Simulation summary

formula; theory; result
I41/a BaWO4(101) on P42/mnm TiO2(101); r²SCAN+rVV10 with HSE06 band edges; "ΔE_v (BaWO4 relative to TiO2) -1.01 eV; ΔE_c (BaWO4 relative to TiO2) 1.83 eV"
Fm-3m SrS(100) on P-3m1 Cs2PtC2(10-10); r²SCAN+rVV10 with HSE06 band edges; "ΔE_v (SrS relative to Cs2PtC2) -3.02 eV; ΔE_c (SrS relative to Cs2PtC2) -1.11 eV"
hexagonal aluminum nitride (10-10)/orthorhombic AlGaN2(010) [wurtzite (10-10)] heterointerface; r²SCAN+rVV10 with HSE06 band edges; "ΔE_v (AlN relative to AlGaN2) -0.45 eV; ΔE_c (AlN relative to AlGaN2) 0.81 eV"
tetragonal lead fluorobromide (001)/cubic HfPdSn(100) heterointerface; r²SCAN+rVV10 with HSE06 band edges; ΔE_v (PbBrF relative to HfPdSn) -2.86 eV